Compound	Case	Theory	Mean distance to the nearest neighbour [Å]	Shortest distance from W to its first shell of neighbours [Å]	Longest distance from W to its first shell of neighbours [Å]
ReO3-type WO3	uniaxial strain ∥ [001]: -4.5%, transverse dimensions constant	DFT (PBEsol)	1.861	1.818	1.904